Computed values

When a (11-20) film of CuO2Br (about 9 Å thick (on the ordered crystal's own axes), with Ni for the outermost Cu) is calculated with DFT-PBEsol, the work function is 5.7 eV.
We ran hybrid DFT (HSE06) on InSnI3 [C2/m] and found that its lattice constant a is 15.53 Å, its lattice constant b is 4.618 Å, its lattice constant c is 12.75 Å, its density is 4.654 g/cm³, its mean distance to the nearest neighbour is 3.158 Å and its β of the conventional cell is 106.6 °.